MgNbMo2 (space group #10)
functional: GGA-PBEsol
mean distance from the Mg site to its 14 nearest neighbours: 2.967 Å